Ge in Fd-3m, ordered alloy with Mg on 1 of 16 Ge sites, neutral Ge15Mg cell of symmetry F-43m, in tension along [111], other stresses relaxed / r²SCAN / length of the most stretched Ge–Ge bond at 0% tensile strain: 2.493 angstrom / length of the most stretched Ge–Ge bond at 1% tensile strain: 2.509 angstrom / length of the most stretched Ge–Ge bond at 2.5% tensile strain: 2.533 angstrom / length of the most stretched Ge–Ge bond at 5% tensile strain: 2.577 angstrom / length of the most stretched Ge–Ge bond at 7.5% tensile strain: 2.631 angstrom / length of the most stretched Ge–Ge bond at 10% tensile strain: 2.694 angstrom